Simulation summary

When a Sr substitutional on Ba (Sr_Ba) in monoclinic intermetallic BaMgAg2In2 in C2/m, no. 12 (1 out of 4) is calculated with hybrid DFT (HSE06) (remark: doubtful: it includes the strain energy of another functional's geometry), the substitution energy is 0.2 eV.

When the (010) surface of MgVO3 in Cmcm (10.1 Å film) is calculated with DFT-PBEsol, the electron affinity is 3.7 eV.

We ran r2SCAN+D3(BJ)-ATM on neutral Ru on the Zn site (Ru_Zn) in cubic intermetallic VRu2Zn in Fm-3m, no. 225 (supercell of 32 atoms) and found that its density of states within about 0.4 eV of the Fermi level is 0.660 states/eV per atom, its spin polarisation near the Fermi level is -0.59 %, its net spin moment of the cell is 2.821 μB and its largest spin moment on one atom is 1.228 μB.

We ran TM on the (001) surface of tetragonal hafnium titanium nitride (Hf4TiN4) in I4/m, no. 87 (9.0 Å thick layer) and found that its work function is 2.9 eV.

When monoclinic BiK2S2SbSe2 in Cm, no. 8 is calculated with PET-MAD-S 1.6 (machine-learned potential), the shear modulus (Hill average) is 15.14 GPa, the Young's modulus (Hill average) is 36.79 GPa, the highest zone-centre vibration of the computed cell is 279.3 cm⁻¹, the Poisson's ratio (Hill average) is 0.215, the longitudinal speed of sound in a polycrystal is 3.071 km/s and the transverse speed of sound in a polycrystal is 1.850 km/s.

We ran DFT (r2SCAN) on HfTiSb in P4/nmm and found that its density of states within about 0.4 eV of the Fermi level is 0.595 states/eV per atom.

When the cubic intermetallic Au4Al(001) surface in P213, no. 198 (10.4 Å thick layer) is calculated with DFT (r2SCAN), the mean distance to the nearest neighbour is 2.551 Å, the distance between the film's outermost nuclei is 8.929 Å and the shortest distance between two atoms is 2.429 Å.

We ran PBEsol+DMFT on hexagonal zirconium nickel germanide (Zr6NiGe2) in P-62m, no. 189 and found that its largest lasting moment of a d shell in the paramagnet is 0.045 μB, its largest instantaneous moment of a d shell is 1.073 μB and its mass enhancement of the quasiparticles is 1.017.

We ran DFT-PBEsol on the (110) surface of Ta2Ni2GeSi in Pmc21 (9.8 Å film) and found that its density of states within about 0.2 eV of the Fermi level is 0.833 states/eV per atom.

We ran DFT-PBEsol on the (100) surface of tetragonal calcium palladium silver silicide (CaPdAgSi2) in I-4m2, no. 119 (4.2 Å thick layer) and found that its surface energy is 1.1 J/m2.

We ran WC on a neutral O interstitial defect (O_i) in tetragonal intermetallic Co3Ga2Al in P4/mmm, no. 123 (supercell of 24 atoms) and found that its density of states within about 0.4 eV of the Fermi level is 0.583 states/eV per atom.

We ran DFT (r2SCAN) on the (110) surface of tetragonal tantalum niobium tungsten carbide (Ta2NbWC4) in P4mm, no. 99 (6.6 Å thick layer) and found that its density of states within about 0.2 eV of the Fermi level is 0.384 states/eV per atom.

We ran SevenNet-l3i5 (machine-learned potential) on the (001) surface of monoclinic iron arsenide (FeAs4) in C2/m, no. 12 (13.9 Å thick layer) and found that its surface energy is 0.7 J/m2.

We ran HSE03 on monoclinic intermetallic PtNi2Cu3 in Cm, no. 8 (remark: doubtful: a missing or small moment may come from starting with too little spin, or none) and found that its density of states within about 0.2 eV of the Fermi level is 0.499 states/eV per atom.

When the neutral S vacancy (V_S) (site 1 of 6) in rhombohedral Bi2Ge3S6 in R3m, no. 160 (vs. pure elements, 33 atoms/cell) is calculated with r2SCAN+rVV10, the formation energy is 1.9 eV.

When orthorhombic cesium rubidium thallium antimonide (CsRbTlSb) in Imm2, no. 44 is calculated with DFT (r2SCAN), the elastic Debye temperature is 105.3 K.

We ran hybrid DFT (HSE06) on Pb substituting for In in La2InGe2 in P4/mbm (1 in 6) (remark: doubtful: it includes the strain energy of another functional's geometry) and found that its substitution energy is 0.1 eV.

We ran HISS on CdCo2F6 in P-31m and found that its largest spin moment on one atom is 2.752 μB.

We ran DFT-PBEsol on the orthorhombic intermetallic Fe2Co(001) surface in Fmmm, no. 69 (11.9 Å thick layer) and found that its mean distance to the nearest neighbour is 2.395 Å, its distance between the film's outermost nuclei is 9.816 Å and its shortest distance between two atoms is 2.382 Å.

When neutral Li on the Os site (Li_Os) in monoclinic lithium osmium chloride (LiOsCl6) in C2/m, no. 12 (vs. pure elements, 32 atoms/cell) is calculated with DFT (r2SCAN) (remark: doubtful: it includes the strain energy of another functional's geometry), the formation energy is 2.5 eV.

When the (10-10) surface of rhombohedral platinum aluminum silicide (PtAl4Si) in R-3m, no. 166 (6.1 Å thick layer) is calculated with hybrid DFT (HSE06), the work function is 4.3 eV.

We ran DFT-PBEsol on Rh on a lattice site (Rh_Au) in cubic Au in Im-3m, no. 229 (1 out of 32) and found that its density of states within about 0.4 eV of the Fermi level is 0.359 states/eV per atom.

We ran hybrid DFT (HSE06) on the MnP-type TeZr(110) surface (5.0 Å thick layer) and found that its density of states within about 0.2 eV of the Fermi level is 0.619 states/eV per atom.

We ran DFT-PBEsol on the neutral Ni vacancy (V_Ni) in monoclinic GeLaNNi2 in C2/c, no. 15 (vs. pure elements, 30 atoms/cell) and found that its formation energy is 1.6 eV.